DFT results

VAl$_2$B$_2$O$_7$ (R32), substitutional W on the vanadium site, substitution level 1/4 by DFT-PBEsol -> total spin magnetic moment of the cell 11 Bohr magnetons, largest on-site spin moment 2.324 Bohr magnetons
ordered Mg$_{0.5}$Cd$_{0.5}$S$_{0.5}$Se$_{0.5}$ (Pmc2$_1$), substitutional Sb on the Se site, substitution level 1/8 by DFT-PBEsol -> total spin magnetic moment of the cell 1 Bohr magnetons, largest on-site spin moment 0.330 Bohr magnetons
Na$_2$FeSe$_2$ (Ibam), substitutional Ga on the Fe site, substitution level 1/6 by MN15-L (remark: not the ground state) -> total spin magnetic moment of the cell 19 Bohr magnetons, largest on-site spin moment 3.485 Bohr magnetons
Mg2Cd3S4Te (I-4m2), Cu substituting for Mg, 10% Cu by DFT-HSE06 -> total spin magnetic moment of the cell 1 Bohr magnetons, largest on-site spin moment 0.553 Bohr magnetons
keatite (SiO$_2$), substitutional As on the Si site (site 1 of 2), substitution level 1/12 by N12 -> total spin magnetic moment of the cell 1.001 Bohr magnetons, largest on-site spin moment 0.247 Bohr magnetons
Ag1 Cl6 Na2 Tl1 (R3), Tl-site Pb, 1 in 4 by DD-r²SCANH (remark: doubtful) -> total spin magnetic moment of the cell 1 Bohr magnetons
ordered Cs$_{0.5}$Li$_{0.5}$CuBr$_2$ (I222), neutral Cu monovacancy, 32 atoms per supercell by DFT (LDA) (remark: doubtful) -> total spin magnetic moment of the cell 0.939 Bohr magnetons
Hg3Zn3SeTe5 (Pm), Au substituting for Hg (site 3 of 3), 1 in 6 by PBEsol+D3(BJ) (remark: doubtful) -> total spin magnetic moment of the cell 0.491 Bohr magnetons, largest on-site spin moment 0.085 Bohr magnetons
CuBS$_2$ (I-42d), substitutional Co on the Cu site, substitution level 1/8 by DFT (LDA) -> total spin magnetic moment of the cell 1.999 Bohr magnetons, largest on-site spin moment 1.517 Bohr magnetons
chalcopyrite ZnGeP$_2$, substitutional Ir on the Zn site, substitution level 1/8 by DFT-r2SCAN (remark: doubtful) -> total spin magnetic moment of the cell 0.181 Bohr magnetons, largest on-site spin moment 0.054 Bohr magnetons
La$_4$MnOS$_6$ (P6$_3$mc), neutral S monovacancy (5-fold site), 24 atoms per supercell by LDA+U (remark: not the ground state) -> total spin magnetic moment of the cell 10 Bohr magnetons, largest on-site spin moment 4.477 Bohr magnetons
RbScCr$_2$O$_8$ (C2/m), neutral Sc monovacancy, 48 atoms per supercell by DFT-PBEsol (remark: doubtful: the cell, or its vacuum, may be too small for this result) -> total spin magnetic moment of the cell 1 Bohr magnetons, largest on-site spin moment 0.097 Bohr magnetons
FrRbMnF$_6$ (F-43m), neutral antisite Rb on the Fr sublattice, 36 atoms per supercell by DFT-r2SCAN -> total spin magnetic moment of the cell 12 Bohr magnetons, largest on-site spin moment 2.576 Bohr magnetons
wolframite-type InVO4 (P2/c), Fe substituting for In, 1 in 4 by DFT (LDA) -> total spin magnetic moment of the cell 5 Bohr magnetons, largest on-site spin moment 3.773 Bohr magnetons
Ba$_2$AuInO$_4$ (P4/mmm), substitutional Co on the Au site, substitution level 1/4 by PBEsol+SOC -> total spin magnetic moment of the cell 2 Bohr magnetons, largest on-site spin moment 1.789 Bohr magnetons, max. abs. orbital moment on a single atom 0.030 Bohr magnetons
thortveitite-type Y$_2$Si$_2$O$_7$, substitutional Ba on the Y site, substitution level 1/6 by r²SCAN+D3(BJ)-ATM -> total spin magnetic moment of the cell 1 Bohr magnetons, largest on-site spin moment 0.209 Bohr magnetons